DFT results

Task: estimate the DFT-r2SCAN result for the (1 0 0) surface plane of Y<sub>4</sub>SiSe<sub>3</sub> in I4/mmm (t<sub>film</sub> = 5.7 Å).
Answer: computed band gap 0.00 eV

Q: What does DFT-PBEsol give for the point defect C<sub>i</sub> (q = 0) in WCrCo<sub>2</sub> intermetallic in P4/mmm (32-atom supercell)?
A: The density of states within about 0.4 eV of the Fermi level is 0.921 states/eV per atom.

Q: What does r²SCAN+D3(BJ) give for a sheet of RuS in P4/nmm (1 layer)?
A: The density of states within about 0.2 eV of the Fermi level is 0.263 states/eV per atom.

Q: What does r²SCAN+SOC give for the point defect V<sub>Al</sub> (q = 0) (next to 6 Al, 3 Nb and 3 Zr) in Zr<sub>3</sub>NbAl<sub>2</sub>C<sub>2</sub> (zirconium niobium aluminum carbide) in P3m1 (32-atom supercell)?
A: The density of states within about 0.4 eV of the Fermi level is 0.454 states/eV per atom.

Task: estimate the PET-MAD-S 1.6 (machine-learned potential) result for the (1 1 1) surface plane of Ir<sub>3</sub>Rh intermetallic in Pm-3m (t<sub>film</sub> = 17.6 Å).
Answer: surface energy 2.44 J/m2

Task: estimate the HSEsol+SOC result for the (1 1 0) surface plane of ZrNiGe half-Heusler (t<sub>film</sub> = 4.1 Å) (remark: doubtful: it includes the strain energy of another functional's geometry).
Answer: surface energy 2.25 J/m2

Task: estimate the DFT-PBEsol result for the (1 0 0) surface plane of YTiIr<sub>2</sub>Al intermetallic in I-4m2 (t<sub>film</sub> = 8.0 Å).
Answer: density of states within about 0.2 eV of the Fermi level 0.841 states/eV per atom

Task: estimate the DFT-r2SCAN result for the point defect Mn<sub>Ni</sub> in NiFe intermetallic in P6<sub>3</sub>/mmc (substitution level 1/18).
Answer: density of states within about 0.4 eV of the Fermi level 0.879 states/eV per atom, spin polarisation near the Fermi level -65.90 % and largest spin moment on one atom 3.539 μB

Q: What does DFT-r2SCAN give for the point defect At<sub>P</sub> (q = 0) in Sr<sub>2</sub>PAt in R-3m (28-atom supercell) (remark: doubtful)?
A: The net spin moment of the cell is 0.152 μB and the largest spin moment on one atom is 0.004 μB.

Q: What does DFT-HSE06 give for the point defect O<sub>i</sub> (q = 0) in HfSn<sub>3</sub>O<sub>8</sub> (hafnium tin oxide) in Cm (36-atom supercell)?
A: The largest shift of a host atom is 0.516 Å.

Q: What does DFT-HSE06 give for the (1 1 0) surface plane of La<sub>5</sub>NS<sub>4</sub> in I4/mmm (t<sub>film</sub> = 5.7 Å)?
A: The computed band gap is 0.00 eV.

Q: What does BLYP give for the (10-10) surface plane of Mg<sub>3</sub>RhCu<sub>2</sub>In<sub>3</sub> intermetallic in P-62m (t<sub>film</sub> = 19.7 Å)?
A: The computed band gap is 0.00 eV.